Computed values

Compound, Symmetry, Case, Functional, Remark, Result
3C-silicon carbide, F-43m, "O replacing C next to a vacant Si site, 3C polytype, charge +1, spin 3/2, about C3v symmetry, nucleus: Si with 4 C at 1.85 to 1.89 Å, 1.85 Å from the atom with the most spin, mean of 3 alike", r2SCAN on HSE06 geometries, a state with opposed spins is lower; not HSE06's ground state, net spin within the atom's Voronoi cell 0.006 electrons
silicon-I, -, "substitutional Pt atom next to H at an interstitial site, charge 0, spin 1/2, about Cs symmetry, nucleus: Si with 3 Si at 2.33 to 2.38 Å, 1 H at 2.35 Å and 1 Pt at 2.37 Å, 2.37 Å from the atom with the most spin, mean of 2 alike", DFT-HSE06, -, net spin within the atom's Voronoi cell 0.161 electrons; Ns↑ − Ns↓ in the atom's PAW sphere 0.007 electrons; p-orbital spin population in the atom's PAW sphere 0.061 electrons; d-orbital spin population in the atom's PAW sphere 0.002 electrons
monoclinic hafnium oxide, P21/c, "C replacing O next to Si replacing Hf, charge +1, spin 1/2, on the O site with 4 Hf at a mean 2.20 Å, about C1 symmetry, nucleus: Hf with 7 O at 2.02 to 2.30 Å, 3.19 Å from the atom with the most spin", DD-PBE0 on HSE06 geometries, this charge is never the stable one, net spin within the atom's Voronoi cell 0.006 electrons
rutile titanium dioxide, -, "Al replacing Ti next to a vacant O site, charge 0, spin 1/2, about C1 symmetry, nucleus: Ti with 6 O at 1.86 to 2.04 Å, 2.8 Å from the atom with the most spin", DFT-HSE06, -, net spin within the atom's Voronoi cell 0.135 electrons; Ns↑ − Ns↓ in the atom's PAW sphere 0.002 electrons; p-orbital spin population in the atom's PAW sphere 0.001 electrons; d-orbital spin population in the atom's PAW sphere 0.135 electrons
zinc blende Si0.5Ge0.5, F-43m, "vacant Ge site, an ordered alloy, charge -2, spin 1, about D2d symmetry, nucleus: Si with 4 Ge at 2.40 to 2.44 Å, 4.24 Å from the atom with the most spin, mean of 4 alike", DD-PBE0 on HSE06 geometries, "a lower, rearranged state exists; the state is in doubt", net spin within the atom's Voronoi cell 0.038 electrons
β-Si3N4, P63/m, "Ga on Si's site, charge 0, spin 1/2, about Cs symmetry, nucleus: Si with 4 N at 1.68 to 1.76 Å, 3.48 Å from the atom with the most spin, mean of 2 alike", r2SCAN on HSE06 geometries, -, net spin within the atom's Voronoi cell 0.000 electrons
alpha-quartz silica, P3221, "F replacing O next to Ge replacing Si, charge 0, spin 1/2, about C1 symmetry, nucleus: Si with 4 O at 1.60 to 1.61 Å, 3.17 Å from the atom with the most spin", DD-PBE0 on HSE06 geometries, -, net spin within the atom's Voronoi cell 0.005 electrons